{"compound": "Nb3SeTe", "space_group": "No. 42", "method": "r2SCAN+D3(BJ)", "remark": "doubtful: the average over energy may be far from the value at the Fermi level itself, and can even change the other way", "density of states within about 0.4 eV of the Fermi level [states/eV per atom]": 0.517}
{"compound": "PdSr3", "space_group": "No. 63", "method": "SCAN+rVV10", "density of states within about 0.4 eV of the Fermi level [states/eV per atom]": 0.677}
{"compound": "La3Ru2Sn7", "space_group": "No. 10", "system": "lead-on-tin substitution (Pb_Sn) (site 3 of 4), site fraction 1/14", "method": "rev-vdW-DF2", "density of states within about 0.4 eV of the Fermi level [states/eV per atom]": 0.607}
{"compound": "Ba3FeO9Ta2", "space_group": "No. 164", "system": "neutral oxygen vacancy (V_O) (next to 2 Ta), supercell size: 30 atoms", "method": "PBEsol", "density of states within about 0.4 eV of the Fermi level [states/eV per atom]": 0.253, "spin polarisation near the Fermi level [%]": -75.13, "net spin moment of the cell [μB]": 7.027, "largest spin moment on one atom [μB]": 3.403}
{"compound": "Al4Ge2Y3", "space_group": "No. 157", "system": "neutral interstitial nitrogen atom (N_i), supercell size: 27 atoms", "method": "HSE06", "density of states within about 0.4 eV of the Fermi level [states/eV per atom]": 0.282}
{"compound": "LaRu2Sb2", "space_group": "Fmmm", "method": "PBEsol", "remark": "doubtful: it relaxed to a cell whose proportions differ from the given one's by over 8%", "density of states within about 0.4 eV of the Fermi level [states/eV per atom]": 0.544}
{"compound": "Bi3Pd3Sb", "space_group": "No. 148", "system": "gold-on-bismuth substitution (Au_Bi), site fraction 1/12", "method": "HSE06", "density of states within about 0.4 eV of the Fermi level [states/eV per atom]": 0.381}
{"compound": "Mg4RhGa", "space_group": "I4/mcm", "method": "PBEsol", "density of states within about 0.4 eV of the Fermi level [states/eV per atom]": 0.386}
{"compound": "Ru2ScZr", "space_group": "No. 225", "system": "neutral scandium vacancy (V_Sc), supercell size: 32 atoms", "method": "OFR2", "density of states within about 0.4 eV of the Fermi level [states/eV per atom]": 0.684}
{"compound": "BaNPd", "space_group": "No. 131", "system": "oxygen-on-nitrogen substitution (O_N), site fraction 1/8", "method": "r2SCAN-L", "density of states within about 0.4 eV of the Fermi level [states/eV per atom]": 0.490}
{"compound": "Co3Ni2Pd5", "space_group": "No. 156", "system": "rhodium-on-cobalt substitution (Rh_Co) (site 2 of 3), 16.7% Rh substitution", "method": "r2SCAN", "density of states within about 0.4 eV of the Fermi level [states/eV per atom]": 1.075, "spin polarisation near the Fermi level [%]": -61.19, "net spin moment of the cell [μB]": 17.34, "largest spin moment on one atom [μB]": 2.226}
{"compound": "Al4CoRh2Ru", "space_group": "No. 12", "method": "SG4", "density of states within about 0.4 eV of the Fermi level [states/eV per atom]": 0.221}
{"compound": "HfPt4Se10", "space_group": "No. 164", "system": "neutral platinum self-interstitial (Pt_i), supercell size: 45 atoms", "method": "HSE12", "density of states within about 0.4 eV of the Fermi level [states/eV per atom]": 0.064}
{"compound": "AsS5Sc4Y2", "space_group": "No. 1", "method": "r2SCAN+SOC", "density of states within about 0.4 eV of the Fermi level [states/eV per atom]": 0.475, "energy of mixing from Sc6AsS5 and Y6AsS5 in the C2/m structure [meV/atom]": 21.16}
{"compound": "C2SbSc3", "space_group": "No. 194", "system": "neutral antimony vacancy (V_Sb), supercell size: 36 atoms", "method": "r2SCAN", "remark": "doubtful: the average over energy may be far from the value at the Fermi level itself, and can even change the other way", "density of states within about 0.4 eV of the Fermi level [states/eV per atom]": 0.511}
{"compound": "CaYO4", "space_group": "Cm", "system": "P substituting for O (site 2 of 4), 25% P", "method": "PBEsol", "density of states within about 0.4 eV of the Fermi level [states/eV per atom]": 0.316}
{"compound": "PtTa", "space_group": "No. 51", "system": "neutral platinum vacancy (V_Pt) (site 1 of 2), supercell size: 24 atoms", "method": "r2SCAN", "density of states within about 0.4 eV of the Fermi level [states/eV per atom]": 0.548}
{"compound": "Bi5La6Sb", "space_group": "No. 12", "system": "arsenic-on-bismuth substitution (As_Bi) (site 1 of 3), site fraction 1/15", "method": "SG4", "density of states within about 0.4 eV of the Fermi level [states/eV per atom]": 0.221}
{"compound": "Au12InMg3", "space_group": "No. 123", "system": "neutral gold self-interstitial (Au_i), supercell size: 32 atoms", "method": "r2SCAN", "density of states within about 0.4 eV of the Fermi level [states/eV per atom]": 0.280}
{"compound": "Sn3Ti5", "space_group": "No. 193", "method": "LDA", "density of states within about 0.4 eV of the Fermi level [states/eV per atom]": 0.968}
{"compound": "AuMg2Y", "space_group": "No. 216", "system": "neutral yttrium vacancy (V_Y), supercell size: 32 atoms", "method": "PBEsol", "density of states within about 0.4 eV of the Fermi level [states/eV per atom]": 0.600}
{"compound": "Co3Ti7", "space_group": "No. 186", "system": "neutral titanium vacancy (V_Ti) (site 1 of 3), supercell size: 40 atoms", "method": "HSE06", "density of states within about 0.4 eV of the Fermi level [states/eV per atom]": 0.722}
{"compound": "BaMg6Sn2", "space_group": "P4/mmm", "system": "Ag substituting for Mg (14-fold site), 1 in 24", "method": "r2SCAN+SOC", "density of states within about 0.4 eV of the Fermi level [states/eV per atom]": 0.306}
{"compound": "AlLu3Ru2", "space_group": "No. 123", "method": "OFR2", "density of states within about 0.4 eV of the Fermi level [states/eV per atom]": 0.537}
{"compound": "Ta5Sb4", "space_group": "I4/m", "system": "neutral Ta vacancy (13-fold site), 27-atom cell", "method": "WC", "density of states within about 0.4 eV of the Fermi level [states/eV per atom]": 0.487}
{"compound": "GePt5", "space_group": "No. 12", "system": "neutral platinum vacancy (V_Pt) (next to 3 Ge and 10 Pt), supercell size: 36 atoms", "method": "r2SCAN", "density of states within about 0.4 eV of the Fermi level [states/eV per atom]": 0.729}
{"compound": "Nb4AuSiC2", "space_group": "P-6m2", "system": "P substituting for C, 1 in 8", "method": "MS2", "density of states within about 0.4 eV of the Fermi level [states/eV per atom]": 0.489}
{"compound": "C4Hf5N2Ta", "space_group": "No. 164", "method": "MS1", "density of states within about 0.4 eV of the Fermi level [states/eV per atom]": 0.179}
{"compound": "Al3CaFe2", "space_group": "No. 63", "system": "neutral interstitial nitrogen atom (N_i), supercell size: 24 atoms", "method": "SOGGA", "density of states within about 0.4 eV of the Fermi level [states/eV per atom]": 0.633, "spin polarisation near the Fermi level [%]": -21.25, "net spin moment of the cell [μB]": 9.689, "largest spin moment on one atom [μB]": 1.388}
{"compound": "Sr2MgAu4Ge3", "space_group": "P-4m2", "method": "HSE06", "density of states within about 0.4 eV of the Fermi level [states/eV per atom]": 0.328}
{"compound": "AlRu3SnY", "space_group": "No. 187", "system": "gallium-on-aluminum substitution (Ga_Al), site fraction 1/6", "method": "EV93", "density of states within about 0.4 eV of the Fermi level [states/eV per atom]": 1.152}
{"compound": "L12 Au3Cu", "method": "r2SCAN+rVV10", "density of states within about 0.4 eV of the Fermi level [states/eV per atom]": 0.281}